DFT results

## SrTa₄O₁₁ (space group P6₃22), (101̄2)-oriented surface, O-terminated, with Ta₂O, O and 5 O beneath, from the bulk band edges
HSE06 hybrid DFT results
ionization potential: 7.9 eV

## low quartz (silica), H-Mg pair (Hᵢ–Mg_Si)
HSE06 hybrid DFT results
remark: the host may rearrange around Mg_Si–H_i(+2)
total magnetic moment in charge state +2: 1 μB

## NaLaGa₄S₈ (space group Fddd), Zr substituting for La (Zr_La), 8a (0.12, 0.12, 0.12)
r2SCAN with HSE06 band edges results
transition level ε(+1/0) measured from the VBM: 2.02 eV
donor ionization energy (+1/0): 1.20 eV

## germanium (space group Fd3̄m), Cr hopping between interstitial positions, diamond-cubic, +1 charge state, unpaired electrons: 5
HSE06 hybrid DFT results
migration barrier for 3D diffusion: 0.46 eV

## HfZr3N (space group Pmn21), (010) surface, ending in HfZr over 2 Zr
r2SCAN meta-GGA results
E_surf: 1.8 J/m²

## magnesium germanium phosphide (space group I4̄2d), P self-interstitial (Pᵢ)
r2SCAN with HSE06 band edges results
transition level ε(+3/+1) measured from the VBM: 0.06 eV
transition level ε(+3/+1) measured down from the CBM: 2.05 eV
transition level ε(+1/0) measured from the VBM: 0.80 eV
donor ionization energy (+1/0): 1.30 eV
acceptor ionization energy (0/-1): 1.13 eV
transition level ε(0/-1) measured down from the CBM: 0.98 eV

## copper(II) perrhenate (space group P1̄)
r2SCAN+rVV10 results
energy above the convex hull: 0.0 meV per atom
E_coh: 5.44 eV atom⁻¹
density: 5.65 g/cm³
DFT+SOC formation energy: -1.527 eV atom⁻¹

## YScAl2 (space group P4/mmm), (102) surface, ending in Al over YSc
r2SCAN meta-GGA results
mean in-plane tensile surface stress: 1.5 N/m

## CuAuGa₂O₄ (space group P6̄m2), N substituting for O (N_O), 2h site at (1/3, 2/3, 0.32)
r2SCAN with HSE06 band edges results
number of unpaired electrons (q = 0): 1
number of unpaired electrons (q = -1): 0.00

## MgPd2PtO6 (space group Cmmm), (021) surface, ending in 2 O over O
r2SCAN meta-GGA results
E_surf: 1.2 J/m²

## SrNi₃Ge₂ (space group P6₃/mmc), (101̄1)-oriented surface, terminated by a half layer of Ni, with Ge beneath
r2SCAN meta-GGA results
outward relaxation of surface Ni atoms relative to the slab center: -0.40 Å

## Cu₂HfTe₂Se (space group C2/m), Al substituting for Hf (Al_Hf), at the allowed chemical potentials that minimize its formation energy
r2SCAN with HSE06 band edges results
ΔEf(q = 0) with the Fermi energy at the VBM: 1.05 eV
ΔEf(q = -1) with the Fermi energy at the VBM: 1.07 eV

## K₂Zr(BO₃)₂ (space group R3̄m), O monovacancy (V_O)
r2SCAN with HSE06 band edges results
transition level ε(+2/+1) measured from the VBM: 2.76 eV
transition level ε(+2/+1) measured down from the CBM: 2.54 eV
transition level ε(+1/0) measured from the VBM: 3.03 eV
donor ionization energy (+1/0): 2.27 eV
acceptor ionization energy (0/-1): 4.92 eV
transition level ε(0/-1) measured down from the CBM: 0.38 eV

## GeTa₂O₆ (space group Cc), Cl substituting for O (Cl_O), 4a (0.42, 0.42, 0.08)
r2SCAN with HSE06 band edges results
zero-phonon line energy E_ZPL for capture of a hole by the defect with charge 0: 2.72 eV
Franck–Condon shift for hole capture at charge 0: 0.87 eV
average phonon energy ⟨ħω⟩ for hole trapping at a defect of charge 0: 74 meV
S (Huang–Rhys, lower bound) for h⁺ capture at q = 0: 11.8
classical hole capture barrier (q = 0): 0.99 eV
peak emission energy Eem for hole capture at charge 0 (if radiative): 1.85 eV

## Nb₂Ru₅GaB₂ (space group P4/mbm), B vacancy hopping, path: the easiest that leads in all three directions
r2SCAN on a learned potential's paths results
migration energy for three-dimensional diffusion: 4.28 eV

## Ag2CdSnSe3S (space group Cm), Ag vacancy, in the growth that favours it most
r2SCAN+rVV10 with HSE06 band edges results
defect formation enthalpy with the Fermi energy at midgap: 0.45 eV